Within HISS, the silicon–silicon complex (Si_Hf–Si_Hf) in m-hafnium(IV) oxide (net spin 1 μB at charge -1 and 0 μB at charge -2) (remark: one charge is never the lowest (negative U); this method missed its lab check) is found to have a (−2/−1) CTL above the VBM of 5.52 eV and a (−2/−1) CTL below the CBM of 1.06 eV.